Q: What does PBE+D3(BJ) give for a neutral gallium monovacancy (site 3 of 3) in trigonal ordered In₀.₂₅Ga₀.₇₅Se in No. 156 (32-atom supercell, referenced to the pure elements) (remark: doubtful)?
A: The ΔE_f is 2.47 eV.

Task: estimate the PET-MAD-S 1.6 (machine-learned potential) result for tetragonal HfTi₂N₃ in No. 139.
Answer: V/N 10.4 Å^3/atom